DFT results

* ZrTiP₂Cl₂, Bi_Ti defect in a sheet, 1/6 substitution: LDA net spin moment of the cell 0.992 μB, largest spin moment on one atom 0.143 μB
* orthorhombic ordered Hf₀.₂₅Ti₀.₇₅O₂ (space group #38), F_O defect (site 5 of 6), with 3.12% fluorine: PBEsol (remark: doubtful: the moment doesn't fit the electron count, so bands are partly filled on this k-mesh) net spin moment of the cell 0.896 μB, largest spin moment on one atom 0.204 μB
* zinc-blende gallium bismide, Ti_Ga defect, 1/16 substitution: PBE (remark: doubtful) net spin moment of the cell 0.612 μB, largest spin moment on one atom 0.608 μB
* rutile germanium(IV) oxide (space group #136), N_O defect, 1/16 substitution: PBE+D3 net spin moment of the cell 1 μB, largest spin moment on one atom 0.931 μB
* tetragonal ordered Ge₀.₅Si₀.₅O₂ (space group #113), V_Si× defect, 24-atom simulation cell: PBEsol+D3(BJ) (remark: doubtful: the moment doesn't fit the electron count, so bands are partly filled on this k-mesh) net spin moment of the cell 3.576 μB, largest spin moment on one atom 0.363 μB
* orthorhombic KAgO₂ (space group #63), Sr_K defect, with 12.5% strontium: r²SCAN (remark: doubtful: the moment doesn't fit the electron count, so bands are partly filled on this k-mesh) net spin moment of the cell 0.775 μB, largest spin moment on one atom 0.166 μB
* trigonal InGaAlP₃ (space group #156), V_P× defect (next to 3 Al and 1 Ga), 36-atom simulation cell: PBE+D3 (remark: doubtful) net spin moment of the cell 0.333 μB, largest spin moment on one atom 0.106 μB
* tetragonal YInV₂O₈ (space group #82), Vac_V× defect (site 1 of 2), 24-atom simulation cell: r²SCAN net spin moment of the cell 5 μB
* stannite-type Cu₂HgSiTe₄, Sb_Hg defect, 1/4 substitution: LDA+U (remark: doubtful) net spin moment of the cell 0.003 μB, largest spin moment on one atom 0.000 μB
* trigonal TiSiC₂ (space group #156), Nb_Ti defect (site 1 of 2), 1/8 substitution: PBE (remark: doubtful) net spin moment of the cell 0.016 μB, largest spin moment on one atom 0.001 μB
* monoclinic BaPS₃ (space group #14), Ge_P defect, with 25% germanium: LDA (remark: doubtful) net spin moment of the cell 0.001 μB, largest spin moment on one atom 0.000 μB
* hexagonal ordered InSe₀.₅S₀.₅ (space group #187), Cl_Se defect, 1/8 substitution: LDA (remark: doubtful: the moment doesn't fit the electron count, so bands are partly filled on this k-mesh) net spin moment of the cell 0.556 μB, largest spin moment on one atom 0.105 μB
* rhombohedral tetraaluminium tricarbide (space group #166), V_C× defect (6-fold site), (0001)-oriented, in-plane biaxial strain of +1.5%, supercell size 49 atoms: PBEsol net spin moment of the cell 2 μB, largest spin moment on one atom 0.043 μB
* cubic PtCuNi (space group #216), V_Cu× defect, 24-atom simulation cell: rSCAN net spin moment of the cell 9.453 μB, largest spin moment on one atom 1.015 μB
* tetragonal ordered Zn₀.₅Cd₀.₅Te (space group #115), Bi_Cd defect, with 25% bismuth: PBEsol (remark: doubtful) net spin moment of the cell 0.341 μB, largest spin moment on one atom 0.098 μB
* orthorhombic CsCl (caesium chloride) (space group #65), S_Cl defect, -3% equibiaxial strain parallel to (110), S doping level 25%: PBE net spin moment of the cell 1 μB, largest spin moment on one atom 0.754 μB
* monoclinic Mg₄Zn₃O₇ (space group #12), V_Zn× defect (site 2 of 2), 56-atom simulation cell: r2SCAN+D4 (remark: doubtful: the moment doesn't fit the electron count, so bands are partly filled on this k-mesh) net spin moment of the cell 0.667 μB, largest spin moment on one atom 0.137 μB
* cubic Si₃C₅ (space group #215), N_Si defect, 1/12 substitution: LDA (remark: doubtful) net spin moment of the cell 0.002 μB, largest spin moment on one atom 0.000 μB
* trigonal Rb₂IrF₆ (space group #164), Irᵢ× defect, 27-atom simulation cell: r²SCAN net spin moment of the cell 4 μB, largest spin moment on one atom 0.811 μB
* tetragonal BN (boron nitride) (space group #119), V_B× defect, (001)-oriented, in-plane biaxial strain of -2%, supercell size 32 atoms: LDA (remark: doubtful: the moment doesn't fit the electron count, so bands are partly filled on this k-mesh) net spin moment of the cell 2.752 μB, largest spin moment on one atom 0.391 μB
* TiSiO4 (space group Cmmm), V substituting for Ti, 1 in 4: PBE net spin moment of the cell 1 μB, largest spin moment on one atom 0.786 μB
* trigonal In₂AlN₃ (space group #156), V_In× defect (site 3 of 4), 36-atom simulation cell: PBEsol (remark: doubtful: the moment doesn't fit the electron count, so bands are partly filled on this k-mesh) net spin moment of the cell 2.752 μB, largest spin moment on one atom 0.524 μB
* rhombohedral ordered Al₁.₅Ga₀.₅O₃ (space group #146), Sn_Al defect (site 2 of 3), with 16.7% tin: PBEsol (remark: doubtful) net spin moment of the cell 0.438 μB, largest spin moment on one atom 0.160 μB
* rhombohedral Ba₂LaRuO₆ (space group #148), Ir_Ru defect, with 14.3% iridium: HSE06 (remark: doubtful) net spin moment of the cell 16 μB, largest spin moment on one atom 2.191 μB